| Formula | System | Method | Remark | Result |
|---|---|---|---|---|
| bare (110)-oriented surface of rutile-structured TiO₂ | Cl atom (in ClMoO2; bonded to Mo) of reacted MoO2Cl2 (split into ClMoO2 (on O and Ti) and Cl (on Ti)), coverage 0.87 per nm² | r2SCAN ΔSCF on r2SCAN+rVV10 geometries | not checked against measurements; other products may be lower | Cl 2p3/2 core-level shift (CLS) from the line of Cl bound to Mo in gas-phase MoO₂Cl₂ -1.11 eV; initial-state component of the Cl 2p3/2 binding energy shift with respect to Cl bound to Mo in gaseous MoO₂Cl₂ 0.21 eV; electronic relaxation part of the chlorine 2p3/2 XPS shift, referenced to Cl attached to Mo in MoO₂Cl₂ vapour -1.32 eV |
| bare monoclinic HfO2(-111) | Cl atom (in Cl3Ti; bonded to Ti, and to 2 Hf of the surface) of the adsorbed product of the step TiCl3* → TiCl2* + Cl* (earlier: TiCl4 dissociates at its bond to Cl), coverage 0.76 per nm² | PBEsol ΔSCF on r2SCAN+rVV10 geometries | not checked against measurements; the product may have lower forms | Cl 2p3/2 core-level shift (CLS) from the line of Cl bound to Ti in gas-phase TiCl₄ -2.22 eV |
| amorphous SiO₂ bearing 4.1 OH groups per square nanometer | Cl atom (bonded to Ta; Cl-Ta 2.33 Å; one of 4 alike) of intact adsorbed TaCl5, coverage 0.69 per nm² | PBEsol ΔSCF on r2SCAN+rVV10 geometries | not checked against measurements; one small patch, and a learned potential made the glass; the surface is metastable, as it has a lower form | Cl 2p3/2 chemical shift referenced to gas-phase TaCl₅, mean of 5 Cl bonded to Ta -1.47 eV |
| bare Mo(110) | Cl atom (bonded to 3 Mo of the surface; one of 4 alike) of reacted WCl6 (split into Cl2W (on Mo) and 4 × Cl (on Mo)), coverage 0.89 per nm² | r2SCAN ΔSCF on r2SCAN+rVV10 geometries | not checked against measurements; other products may be lower | Cl 2p3/2 BE shift (after adding the work function of the surface without adsorbates, reference: Cl attached to W in WCl₆ vapor) -1.71 eV; Cl 2p3/2 BE shift, initial-state part (adsorbate-free surface WF added, reference: Cl bonded to W in gas-phase WCl₆) 0.46 eV; electronic relaxation part of the work-function-corrected chlorine 2p3/2 XPS shift vs. Cl attached to W in WCl₆ vapour (Φ of the adsorbate-free surface added) -2.17 eV |
| bare NiSi(010), in the setting Pnma, whose b is the shortest axis | Cl atom (bonded to Al, and to Si of the surface) of intact adsorbed AlMeCl2, coverage 0.89 per nm² | PBEsol ΔSCF on r2SCAN+rVV10 geometries | not checked against measurements; the thin slab distorts; the surface is metastable, as it has a lower form; at best metastable, as a reacted form is lower | core-level Cl 2p3/2 binding-energy shift (relative to Cl bonded to Al in gaseous AlMeCl2, after adding the adsorbate-free surface's work function) -1.70 eV |
| gaseous chloromethane (CH3Cl) | Cl atom (bonded to C), isolated molecule | CCSD(T) with a fixed core hole on r2SCAN+rVV10 geometries | - | Cl 2p3/2 core-level shift (CLS) from the line of Cl bound to H in gas-phase HCl -1.10 eV |
| Si(100)-(2×1):H with H–Si–Si–H dimers | Cl atom (bonded to Nb; Cl-Nb 2.33 Å; one of 4 alike) of intact adsorbed NbCl5, coverage 0.85 per nm² | HSE06 ΔSCF on r2SCAN+rVV10 geometries | not checked against measurements; less sure, as electrons probably drifted into a level that the hole pulls down | Cl 2p3/2 chemical shift referenced to gas-phase NbCl₅, mean of 5 Cl bonded to Nb -2.14 eV |
| clean CoSi₂(111) surface with Si–Co–Si trilayer termination | Cl atom (in Cl5W; bonded to W, and to Si of the surface; one of 2 alike) of reacted WCl6 (split into Cl5W (on Co and Si) and Cl (on Si)), coverage 0.91 per nm² | PBEsol ΔSCF on r2SCAN+rVV10 geometries | not checked against measurements; other products may be lower | Cl 2p3/2 BE shift (after adding the work function of the surface without adsorbates, reference: Cl attached to W in WCl₆ vapor) -1.47 eV |
| pristine iridium (111) substrate | Cl atom (in Cl4W; bonded to W, and to Ir of the surface; one of 3 alike) of the adsorbed product of the step WCl5 → WCl4* + Cl*, coverage 0.98 per nm² | PBEsol ΔSCF on r2SCAN+rVV10 geometries | not checked against measurements; the product may have lower forms | Cl 2p3/2 BE shift (after adding the work function of the surface without adsorbates, reference: Cl attached to H in HCl vapor) -3.00 eV |
| hydroxylated (1̄11) face of monoclinic-phase ZrO₂ bearing 4.5 bridging OH groups per square nanometer | Cl atom (bonded to Si; accepting an H bond from O) of intact adsorbed SiCl4, coverage 0.75 per nm² | r2SCAN ΔSCF on r2SCAN+rVV10 geometries | not checked against measurements; partly dissociated, with a bond stretched by over 18%; a bond of the surface opens | Cl 2p3/2 core-level shift (CLS) from the line of Cl bound to Si in gas-phase SiCl₄ -3.40 eV; initial-state component of the Cl 2p3/2 binding energy shift with respect to Cl bound to Si in gaseous SiCl₄ -1.85 eV; electronic relaxation part of the chlorine 2p3/2 XPS shift, referenced to Cl attached to Si in SiCl₄ vapour -1.55 eV |
| (2×1)-reconstructed Si₀.₅Ge₀.₅(100) with each dimer atom capped by a single H | Cl atom (in Cl3In; bonded to In; one of 2 alike) of reacted InCl3 (inserted into a surface Ge-Si bond), coverage 0.82 per nm² | r2SCAN ΔSCF on r2SCAN+rVV10 geometries | not checked against measurements; one random arrangement of the alloy; other products may be lower | Cl 2p3/2 core-level shift (CLS) from the line of Cl bound to In in gas-phase InCl₃ -3.22 eV; initial-state component of the Cl 2p3/2 binding energy shift with respect to Cl bound to In in gaseous InCl₃ -1.62 eV; electronic relaxation part of the chlorine 2p3/2 XPS shift, referenced to Cl attached to In in InCl₃ vapour -1.60 eV |
| bare, unpassivated (101̄0) GaN | Cl atom (bonded to Si, and to Ga of the surface; Cl-Si 2.48 Å, Cl-surface Ga 2.31 Å) of intact adsorbed Si2Cl6, coverage 1.01 per nm² | HSE06 ΔSCF on r2SCAN+rVV10 geometries | not checked against measurements; partly dissociated, with a bond stretched by over 18%; at best metastable, as a reacted form is lower | Cl 2p3/2 core-level shift (CLS) from the line of Cl bound to Si in gas-phase Si₂Cl₆ -2.50 eV |
| pristine cobalt (0001) substrate | Cl atom (bonded to 3 Co of the surface) of the adsorbed product of the step BCl3 → BCl2* + Cl*, coverage 1.19 per nm² | r2SCAN ΔSCF on r2SCAN+rVV10 geometries | not checked against measurements; the product may have lower forms | Cl 2p3/2 BE shift (after adding the work function of the surface without adsorbates, reference: Cl attached to B in BCl₃ vapor) -3.18 eV; Cl 2p3/2 BE shift, initial-state part (adsorbate-free surface WF added, reference: Cl bonded to B in gas-phase BCl₃) 0.28 eV; electronic relaxation part of the work-function-corrected chlorine 2p3/2 XPS shift vs. Cl attached to B in BCl₃ vapour (Φ of the adsorbate-free surface added) -3.46 eV |
| pristine nickel (111) substrate | Cl atom (in ClMoO2; bonded to Mo) of the adsorbed product of the step MoO2Cl2 → MoO2Cl* + Cl*, coverage 1.20 per nm² | PBEsol ΔSCF on r2SCAN+rVV10 geometries | not checked against measurements; the product may have lower forms | Cl 2p3/2 BE shift (after adding the work function of the surface without adsorbates, reference: Cl attached to Mo in MoO₂Cl₂ vapor) -2.80 eV |
| clean C54 TiSi₂(001) surface | Cl atom (in Cl4Ta; bonded to Ta) of reacted TaCl5 (split into Cl4Ta (on Si and Ti) and Cl (on Ti)), coverage 0.64 per nm² | PBEsol ΔSCF on r2SCAN+rVV10 geometries | not checked against measurements; the thin slab distorts; the surface is metastable, as it has a lower form; other products may be lower | ΔEB(Cl 2p3/2) + Φ(adsorbate-free surface), relative to the average over 5 Cl bonded to Ta in gaseous TaCl₅ -3.28 eV |
| AlN(0001), with three F for every four top Al atoms | Cl atom (bonded to Zr; one of 2 alike) of intact adsorbed ZrCl4, coverage 1.00 per nm² | PBEsol ΔSCF on r2SCAN+rVV10 geometries | not checked against measurements; the slab has an unscreened polarization field; a bond of the surface opens | Cl 2p3/2 core-level shift (CLS) from the line of Cl bound to Zr in gas-phase ZrCl₄ -1.09 eV |
| clean β-Ga₂O₃(010) surface | Cl atom (in Cl4Si2; bonded to Si; one of 4 alike) of reacted Si2Cl6 (split into Cl4Si2 (on O) and 2 × Cl (on Ga)), coverage 0.73 per nm² | r2SCAN ΔSCF on r2SCAN+rVV10 geometries | not checked against measurements; the surface is metastable, as it has a lower form; other products may be lower | Cl 2p3/2 core-level shift (CLS) from the line of Cl bound to Si in gas-phase Si₂Cl₆ -1.47 eV; initial-state component of the Cl 2p3/2 binding energy shift with respect to Cl bound to Si in gaseous Si₂Cl₆ -0.66 eV; electronic relaxation part of the chlorine 2p3/2 XPS shift, referenced to Cl attached to Si in Si₂Cl₆ vapour -0.81 eV |
| pristine rhodium (111) substrate | Cl atom (in Cl3MoO; bonded to Mo, and to 2 Rh of the surface) of the adsorbed product of the step MoOCl4 → MoOCl3* + Cl*, coverage 1.01 per nm² | RPBE ΔSCF on r2SCAN+rVV10 geometries | not checked against measurements; the product may have lower forms | Cl 2p3/2 BE shift (after adding the work function of the surface without adsorbates, reference: Cl attached to Mo in MoOCl₄ vapor) -2.09 eV |
| bare a-Al₂O₃ | Cl atom (bonded to Ti; Cl-Ti 2.23 Å) of intact adsorbed TiCl4, coverage 0.90 per nm² | r2SCAN ΔSCF on r2SCAN+rVV10 geometries | not checked against measurements; one small patch, and a learned potential made the glass; at best metastable, as a reacted form is lower | Cl 2p3/2 core-level shift (CLS) from the line of Cl bound to Ti in gas-phase TiCl₄ -1.89 eV; initial-state component of the Cl 2p3/2 binding energy shift with respect to Cl bound to Ti in gaseous TiCl₄ -0.79 eV; electronic relaxation part of the chlorine 2p3/2 XPS shift, referenced to Cl attached to Ti in TiCl₄ vapour -1.10 eV |
| bare GaAs(110) | Cl atom (bonded to As of the surface) of reacted Cl2 (split into Cl (on As) and Cl (on Ga)), coverage 0.74 per nm² | HSE06 ΔSCF on r2SCAN+rVV10 geometries | not checked against measurements; other products may be lower | Cl 2p3/2 core-level shift with respect to Cl bound to another Cl in gaseous Cl₂ -4.23 eV |
| TiN(111), with a full layer of NH in the places of the next N | Cl atom (bonded to B; accepting 2 H bonds from N; one of 3 alike) of intact adsorbed BCl3, coverage 1.08 per nm² | PBEsol ΔSCF on r2SCAN+rVV10 geometries | not checked against measurements; an idealized termination | Cl 2p3/2 BE shift (after adding the work function of the surface without adsorbates, reference: Cl attached to B in BCl₃ vapor) -5.21 eV |
| hydroxylated wurtzite ZnO(0001), with 5.6 bridging OH per nm² | Cl atom (in AlCl2; bonded to Al) of reacted AlCl3 (split into AlCl2 (on O and Zn) and Cl (on Zn)), coverage 0.92 per nm² | r2SCAN ΔSCF on r2SCAN+rVV10 geometries | not checked against measurements; the slab has an unscreened polarization field; other products may be lower | Cl 2p3/2 core-level shift (CLS) from the line of Cl bound to Al in gas-phase AlCl₃ -4.06 eV; initial-state component of the Cl 2p3/2 binding energy shift with respect to Cl bound to Al in gaseous AlCl₃ -3.10 eV; electronic relaxation part of the chlorine 2p3/2 XPS shift, referenced to Cl attached to Al in AlCl₃ vapour -0.96 eV |
| bare zinc-blende ZnS(110) | Cl atom (in Cl3Si; bonded to Si; one of 2 alike) of reacted SiCl4 (split into Cl3Si (on S and Zn) and Cl (on Zn)), coverage 0.82 per nm² | r2SCAN ΔSCF on r2SCAN+rVV10 geometries | not checked against measurements; other products may be lower | Cl 2p3/2 core-level shift (CLS) from the line of Cl bound to Si in gas-phase SiCl₄ -1.63 eV; initial-state component of the Cl 2p3/2 binding energy shift with respect to Cl bound to Si in gaseous SiCl₄ -0.43 eV; electronic relaxation part of the chlorine 2p3/2 XPS shift, referenced to Cl attached to Si in SiCl₄ vapour -1.20 eV |
| gaseous niobium pentachloride (NbCl5) | Cl atom (bonded to Nb; Cl-Nb 2.32 Å; one of 2 alike), isolated molecule | all-electron r2SCAN ΔSCF on r2SCAN+rVV10 geometries | its lab check passed, but lacked some of these elements | Cl 2p3/2 core-level shift (CLS) from the line of Cl bound to H in gas-phase HCl -1.93 eV |